DFT results

NbTaO$_5$ [I4mm, #107] by SCAN => calculated bandgap energy 1.70 eV
TaMoS4, sheet by GGA-PBEsol => N(E) within ~0.2 eV of E$_F$ 0.441 states/eV per atom
tin(II) oxide, atomically thin sheet by MS2 => E$_{vac}$ − E$_{VBM}$ 5.76 eV
Mo$_4$SSe$_7$ [Cm, #8], (100) plane strained biaxially by +0.8% by GFN1-xTB (tight binding) (remark: doubtful: it relaxed to a cell whose proportions differ from the given one's by over 8%) => harmonic mean of the directional hole effective masses 1.228 m_0, E(ε) − E(0) 1.264 meV per atom, average in-plane stress (tensile positive) 1.235 GPa
Al$_4$AsP$_3$ [P$\bar{4}$3m, #215] by r²SCAN => E$_f$ -0.71 eV atom⁻¹
In2AlAs3 [P3m1], on the lattice of In2AlP3 by HSE => calculated bandgap energy 1.49 eV
Ba2ZrHfO6 [Fm-3m] by GGA-PBEsol => mean atomic volume 14.5 Å³ per atom
In2GaAl2P5 [R3m], +3.6% uniaxial strain along [1-100] by r²SCAN => calculated bandgap energy 1.25 eV
W$_2$MoTa [F$\bar{4}$3m, #216] by SevenNet-0 (machine-learned potential) => incompressibility 275 GPa
Ga$_2$InAlO$_6$ [P$\bar{3}$m1, #164] by GGA-PBE => harmonic mean of the directional hole effective masses 1.687 m_0
Ti$_2$SiGe$_3$ [C2, #5], uniaxial [001] strain of +1% by WC => calculated bandgap energy 0.00 eV
GeSnS$_4$, atomically thin sheet by PBE+D3(BJ) => E$_{vac}$ − E$_{VBM}$ 6.79 eV
TiSiS$_4$ [P$\bar{4}$m2, #115] by r²SCAN+rVV10 => E$_f$ -1.02 eV atom⁻¹
Sr2PdO3 [Immm] by GGA-PBE => lowest zone-center optical phonon frequency (negative if imaginary) -141.4 cm^-1
YHg [Pm-3m], on the lattice of CaHg by r²SCAN => incompressibility 60 GPa
Al2Te3 [R3] by DFT-LDA => calculated lowest direct band-gap energy E$_{dir}$ 0.561 eV [expt.: Al2Te3 (hexagonal, P63mc): band gap 2.2 eV]
2H-tungsten(IV) telluride [P6$_3$/mmc, #194] by optB88-vdW => mean atomic volume 26.9 Å³ per atom
GeSi5 [Imm2], at 6 GPa by GGA-PBEsol => largest Ge–ligand distance in the first coordination shell 2.352 Å, change in cell volume -5.718 %
SnZnAc$_2$ [Fm$\bar{3}$m, #225] by MACE-MPA-0 (machine-learned potential) => lowest zone-center optical phonon frequency (negative if imaginary) 71.65 cm^-1
NiCoF$_4$ [P2$_1$/c, #14], ε = -2.25% along [010], all other strain components zero by GGA-PBEsol => calculated bandgap energy 0.33 eV
SnHgZn$_4$S$_6$ [P$\bar{3}$m1, #164] by PET-OMat-S (machine-learned potential) (remark: without LO-TO splitting) => ω$_{max}$(Γ) 270 cm^-1
FeAg$_3$K$_2$O$_4$ [Ibam, #72] by PBE+U => mean atomic volume 18.9 Å³ per atom
TaYC$_2$ [R$\bar{3}$m, #166] by GGA-PBEsol => mean atomic volume 12.8 Å³ per atom
Ge$_2$Au$_2$Te$_5$ [P$\bar{3}$m1, #164], constrained to the Ge$_2$V$_2$Te$_5$ lattice by rev-vdW-DF2 => average distance from each atom to its closest neighbor 2.906 Å, Au-site bond length averaged over the 6 nearest neighbours 2.891 Å
NbSiC$_2$ [P6$_3$mc, #186] by GGA-PBE => electronic density of states at the Fermi level N(E$_F$) 0.414 states/eV per atom
Ni$_2$LaGe$_2$ [I4/mmm, #139], uniaxial [001] strain of +1% by PET-OMat-S (machine-learned potential) => mean atomic volume 17.6 Å³ per atom
Ni$_2$CoMn [Pmmm, #47] by GGA-PBEsol => cell length a 2.461 Å, unit-cell parameter b 3.505 Å, cell parameter along the c axis 4.941 Å, density 9.010 g/cm³, average distance from each atom to its closest neighbor 2.438 Å, shortest Ni–neighbor distance in the first coordination shell 2.416 Å
HfZrO$_4$ [Pmmn, #59] by GGA-PBE => average electron effective mass 0.97 m_0
Ni$_3$PdSi$_4$ [Pm, #6], uniaxial [001] strain of -1.2% by GGA-PBEsol => mean atomic volume 12.5 Å³ per atom
Sn$_3$Ge$_5$ [Cm, #8] by PET-MAD-S 1.6 (machine-learned potential) => E$_f$ 0.05 eV atom⁻¹
Zr2As2S [P63/mmc] by PET-MAD-S 1.6 (machine-learned potential) (remark: without LO-TO splitting) => ω$_{max}$(Γ) 272 cm^-1
Cu$_2$AgCo [R$\bar{3}$m, #166] by GGA-PBE => magnetic moment per atom 0.40 μ_B/atom